Computed values

Crystal & Symmetry & Functional & Distance to the next valence band [eV] \\
\hline
Cu$_{2}$MgSn$_{3}$S$_{8}$ & R$\bar{3}$m & r²SCAN & 0.00 \\
Rb2AgYCl6 & P21/c & r²SCAN+rVV10 & 0.00 \\
Na$_{7}$H$_{5}$O & Cmcm & r²SCAN & 0.00 \\
KTlTeSe$_{4}$ & Cm & r²SCAN+rVV10 & 0.52 \\
Rb$_{2}$Pb$_{2}$BiSb & P3m1 & r²SCAN+rVV10 & 0.29 \\
La$_{10}$Se$_{19}$ & P4$_{2}$/n & r²SCAN+rVV10 & 0.00 \\
Na$_{2}$Li$_{2}$ZrO$_{4}$ & C2/m & r²SCAN & 0.03 \\
C$_{8}$H$_{8}$BF$_{2}$LiN$_{2}$O$_{4}$ & P2$_{1}$/m & r²SCAN+rVV10 & 0.00 \\